{"formula": "amorphous InGaZnO₄ with a low mass density of 4.75 g cm⁻³", "case": "24 Zn atoms, pristine, quenched model 6", "xc": "r²SCAN with semicore states", "remark": "such values missed their lab check; a learned potential made the glass", "mean abs(C_Q) of Zn-67 over all sites [MHz]": 28.5, "average absolute ⁶⁷Zn NQCC (C_Q) across the 4 sites bonded to 3 O atoms [MHz]": 51.7, "average absolute ⁶⁷Zn NQCC (C_Q) across the 18 sites bonded to 4 O atoms [MHz]": 24.3}
{"formula": "slab model of the orthorhombic Pca21 HfO₂ (110) surface (free-standing, 8 cation layers)", "case": "polar axis along c, under +1.5% biaxial strain, clean surfaces", "xc": "r²SCAN+rVV10", "remark": "not checked against measurements; the k-mesh can miss a band edge", "electron affinity from the bulk CBM, averaged over both surfaces [eV]": 1.31}